First-principles data

Q: What does B3LYP-D4/C-PCM give for the second transition state in the aqueous cleavage of the Si-N bond of Si(SiH3)2(NH2)-NHSiH3 (a cluster model of silicon-rich nitride) by HF2⁻ (3 further explicit waters, etchant at 1 mol/L, associative path; at this point: Si-F forms)?
A: The Si(central)–N(leaving) bond length is 1.817 Å, the imaginary frequency magnitude is 115 cm^-1, the forming Si–F bond distance is 2.195 Å and the ∠(incoming group···central atom–leaving group) is 170 degrees.